According to VASP (PBEsol, Makov-Payne), neighboring Sn–vacancy pair in HfO2 (4-fold vacancy site, Δμ(O) = −2 eV) has a depth of the first electron of 2.02 eV, an optical depth of the first electron of 3.41 eV and a correlation energy U of -0.494 eV.
At the HSE06 defect energies in mass action level, 4H-SiC co-doped with Al (10^17.6 cm⁻³) and Ge (10^19.8 cm⁻³) and grown at 1400 °C with an anion share of 1 (remark: an upper limit) shows a log10 of the compensating charge per cm³ of 12.